Task: estimate the r2SCAN+U result for NaTiVF6 [P1].
Answer: D$_{calc}$ 3.21 g/cm^3 and energy relative to competing phases 40 meV/atom

Task: estimate the r2SCAN result for Ni1 Si1 Th1 [I4$_1$md, tetragonal].
Answer: D$_{calc}$ 9.09 g/cm^3, energy relative to competing phases -37 meV/atom, cohesion energy 5.92 eV per atom and total DOS at the Fermi energy 0.77 per eV per atom

Q: What does r2SCAN give for Ni1 P1 Sb1 [Cc, monoclinic]?
A: The D$_{calc}$ is 6.19 g/cm^3, the energy relative to competing phases is 169 meV/atom and the cohesion energy is 3.68 eV per atom.

Q: What does r2SCAN+U give for Cs3CrF5 [P4/mmm]?
A: The D$_{calc}$ is 4.67 g/cm^3.

Task: estimate the r2SCAN result for Al1 Li1 S4 Si1 [Pc, monoclinic].
Answer: D$_{calc}$ 2.13 g/cm^3, energy relative to competing phases 19 meV/atom and cohesion energy 4.24 eV per atom

Q: What does r2SCAN+U give for F7 Ir1 Ni1 [Imma, orthorhombic]?
A: The D$_{calc}$ is 4.89 g/cm^3 and the energy relative to competing phases is 12 meV/atom.

Task: estimate the r2SCAN+rVV10 result for Al2 H8 Mg1 [C2/m, monoclinic].
Answer: D$_{calc}$ 1.38 g/cm^3, energy relative to competing phases 25 meV/atom and cohesion energy 2.65 eV per atom
In the lab, Al2 H8 Mg1 (P-3m1) shows a density of 1.1 g/cm³.

Task: estimate the r2SCAN result for ZrPdSi [Pnma].
Answer: D$_{calc}$ 7.61 g/cm^3, cohesion energy 5.86 eV per atom and total DOS at the Fermi energy 0.07 per eV per atom

Task: estimate the r2SCAN+U result for F3 Fe1 Ni1 O1 [Pmmm, orthorhombic].
Answer: D$_{calc}$ 4.71 g/cm^3 and energy relative to competing phases 44 meV/atom

Task: estimate the PBE result for NdRu3Si2 [P6/mmm] (no spin).
Answer: D$_{calc}$ 8.39 g/cm^3 and total DOS at the Fermi energy 1.00 per eV per atom

Task: estimate the r2SCAN+rVV10 result for Br1 Ir1 Te1 [P-3m1, trigonal].
Answer: D$_{calc}$ 8.81 g/cm^3 and cohesion energy 4.17 eV per atom

Task: estimate the r2SCAN result for BaAu2Ge2 [I4/mmm].
Answer: D$_{calc}$ 9.83 g/cm^3, energy relative to competing phases 8 meV/atom, cohesion energy 3.85 eV per atom and total DOS at the Fermi energy 0.35 per eV per atom

Task: estimate the r2SCAN+U result for F8 Ru1 V1 [P2/c, monoclinic].
Answer: D$_{calc}$ 3.98 g/cm^3 and energy relative to competing phases 37 meV/atom

Q: What does HSEsol give for Ag1 Br3 K1 [Pnma, orthorhombic]?
A: The D$_{calc}$ is 4.30 g/cm^3 and the energy relative to competing phases is 23 meV/atom.

Q: What does r2SCAN give for Rh3 Sc3 Sn2 [P6$_3$/mcm, hexagonal] (non-spin-polarized)?
A: The D$_{calc}$ is 7.47 g/cm^3, the cohesion energy is 5.08 eV per atom and the total DOS at the Fermi energy is 0.601 per eV per atom.

Task: estimate the r2SCAN+U result for Ac1 Cr1 O3 [Pm-3m, cubic].
Answer: D$_{calc}$ 8.88 g/cm^3 and energy relative to competing phases -164 meV/atom

Task: estimate the r2SCAN result for β-ZrNBr.
Answer: D$_{calc}$ 5.27 g/cm^3, energy relative to competing phases -183 meV/atom and cohesion energy 5.84 eV per atom

Task: estimate the rev-vdW-DF2 result for NaSnN [P63mc].
Answer: D$_{calc}$ 4.89 g/cm^3 and energy relative to competing phases 4 meV/atom

Q: What does r2SCAN give for C1 Cr3 Ga1 [Pm-3m, cubic] (non-spin-polarized)?
A: The D$_{calc}$ is 7.04 g/cm^3, the cohesion energy is 3.99 eV per atom and the total DOS at the Fermi energy is 0.93 per eV per atom.

Q: What does r2SCAN give for Li2 O2 Zn1 [I4$_1$/acd, tetragonal]?
A: The D$_{calc}$ is 3.99 g/cm^3, the energy relative to competing phases is 358 meV/atom and the cohesion energy is 3.57 eV per atom.

Q: What does r2SCAN give for Au1 Sn3 Sr1 [I4mm, tetragonal]?
A: The D$_{calc}$ is 7.66 g/cm^3, the energy relative to competing phases is 46 meV/atom, the cohesion energy is 3.44 eV per atom and the total DOS at the Fermi energy is 0.27 per eV per atom.

Q: What does r2SCAN give for Al1 Nb1 Zr1 [Pnma, orthorhombic]?
A: The D$_{calc}$ is 6.06 g/cm^3, the cohesion energy is 5.54 eV per atom and the total DOS at the Fermi energy is 0.84 per eV per atom.

Task: estimate the r2SCAN+rVV10 result for S6 Sn1 Ta2 W1 [P6$_3$22, hexagonal].
Answer: D$_{calc}$ 7.00 g/cm^3, energy relative to competing phases 13 meV/atom and cohesion energy 5.73 eV per atom

Q: What does r2SCAN+rVV10 give for Ca1 H6 Li2 Sr1 [R32, rhombohedral]?
A: The D$_{calc}$ is 2.39 g/cm^3, the energy relative to competing phases is 20 meV/atom and the cohesion energy is 2.74 eV per atom.

Task: estimate the r2SCAN+U result for Co3V2O8 [C2/m].
Answer: D$_{calc}$ 4.47 g/cm^3 and energy relative to competing phases 70 meV/atom
Experimentally, Co3V2O8 (orthorhombic, Cmce) has a density of 4.7 g/cm³.

Task: estimate the r2SCAN result for Bi2 O6 Te1 [Cmce, orthorhombic].
Answer: D$_{calc}$ 8.82 g/cm^3, energy relative to competing phases 8 meV/atom and cohesion energy 3.91 eV per atom

Q: What does r2SCAN+rVV10 give for Ca2Yb2Sb2O [I4/mmm]?
A: The D$_{calc}$ is 6.61 g/cm^3, the cohesion energy is 4.31 eV per atom and the total DOS at the Fermi energy is 0.123 per eV per atom.

Q: What does r2SCAN give for Li2 N2 Zr1 [P-3m1, trigonal]?
A: The D$_{calc}$ is 4.37 g/cm^3 and the cohesion energy is 5.00 eV per atom.

Q: What does r2SCAN give for Ti2NbB6 [P6/mmm]?
A: The D$_{calc}$ is 5.34 g/cm^3, the energy relative to competing phases is -5 meV/atom, the cohesion energy is 6.89 eV per atom and the total DOS at the Fermi energy is 0.22 per eV per atom.

Task: estimate the r2SCAN result for TiFe5Si2 [P4/mmm].
Answer: D$_{calc}$ 7.28 g/cm^3, energy relative to competing phases 63 meV/atom, cohesion energy 4.97 eV per atom and total DOS at the Fermi energy 0.44 per eV per atom

Task: estimate the r2SCAN result for Pd2Sb [Pnma].
Answer: D$_{calc}$ 10.69 g/cm^3, energy relative to competing phases 57 meV/atom, cohesion energy 3.97 eV per atom and total DOS at the Fermi energy 0.39 per eV per atom
Experimentally, Pd2Sb (naldrettite, Cmc21) has a density of 10.694 g/cm³ (calculated from X-ray cell).

Task: estimate the r2SCAN result for Hg2 K1 [I4/mmm, tetragonal] (non-spin-polarized).
Answer: D$_{calc}$ 7.84 g/cm^3, cohesion energy 0.84 eV per atom and total DOS at the Fermi energy 0.53 per eV per atom
When Hg2 K1 (α, Hg2 K1 type, orthorhombic, Imma) is measured, the density is 7.95 g/cm³.